Computed values

With GGA-PBE, we obtain for a sheet of Cr₃CoS₄Br₄ a CBM depth below vacuum of 5.7 eV. Calculations on 2H-Si(112̄0) surface (3.8 Å film with H-terminated surfaces) with r²SCAN yield a CBM depth below vacuum of 2.4 eV. Calculations on a sheet of CdI2-type HfSe₂ (layer count 3) with r2SCAN+rVV10 yield a CBM depth below vacuum of 5.0 eV. With rev-vdW-DF2, we obtain for a sheet of orthorhombic PdS₂ (layer count 2) a CBM depth below vacuum of 4.7 eV. With HSE06@PBE, we obtain for NaLaTe₂(101̄0) surface in R3̄m, No. 166 (thickness t = 6.6 Å) a CBM depth below vacuum of 2.5 eV. Calculations on hexagonal LaCl₃(0001) surface in P6₃/m, No. 176 (thickness t = 8.6 Å) with HSE yield a CBM depth below vacuum of 2.0 eV. With DFT-LDA, we obtain for the (11-20) surface of Ga2AlSb3 in P3m1 (8.8 Å film) a CBM depth below vacuum of 4.0 eV. Calculations on Na₂Be₂O₃(001) surface in P2₁/c, No. 14 (thickness t = 9.8 Å) with GGA-PBEsol yield a CBM depth below vacuum of 1.6 eV. Calculations on a (001) film of KO₄Cl (~7 Å thick, outermost O replaced by Se) with GGA-PBE yield a CBM depth below vacuum of 4.6 eV. Calculations on Sr₂HfSnO₆(100) surface in I4/m, No. 87 (thickness t = 5.7 Å) with revPBE yield a CBM depth below vacuum of 1.7 eV. With HSE06@PBE, we obtain for the (100) surface of InGaP2 in Pmn21 (8.0 Å film) a CBM depth below vacuum of 3.8 eV. With DFT-LDA, we obtain for a sheet of 2H-WTe₂ in P6₃/mmc, No. 194 (layer count 4) a CBM depth below vacuum of 4.0 eV. Calculations on a sheet of SnPtSe₃S with GGA-PBEsol (remark: doubtful) yield a CBM depth below vacuum of 4.6 eV. With PBE+D4, we obtain for a sheet of Bi₃SbTe₆ a CBM depth below vacuum of 4.3 eV. With r2SCAN+D3(BJ), we obtain for LiNbO3-type LiTaO₃(112̄0) surface (thickness t = 7.7 Å) a CBM depth below vacuum of 3.8 eV. With GGA-PBE, we obtain for Ga₂AlP₃(112̄0) surface in P3m1, No. 156 (thickness t = 3.8 Å) a CBM depth below vacuum of 3.8 eV.